Computed values

crystal, space group, case, theory, result
NiN6H12O4, C2/m, [010] axis strained uniaxially by +2.4%, r²SCAN+rVV10, longest H bond length in the first coordination shell 1.022 Å; ⟨ε_⊥⟩ -0.468 %
monoclinic CsHSO4, -, [100] axis strained uniaxially by -2.4%, DFT (PBEsol), longest H bond length in the first coordination shell 1.077 Å; ⟨ε_⊥⟩ 0.551 %
NaOH, Pbcm, +0.75% biaxial strain in the (010) plane, DFT (PBEsol), longest H bond length in the first coordination shell 0.988 Å
InCuH2O2, C2, P = 4 GPa, DFT (PBEsol), longest H bond length in the first coordination shell 0.989 Å; relative volume change -8.695 %
Co2ZrSnH6, Amm2, "biaxial ε_∥ = -0.8%, (001) plane", DFT (PBEsol), longest H bond length in the first coordination shell 1.716 Å; out-of-plane strain normal to (001) 0.769 %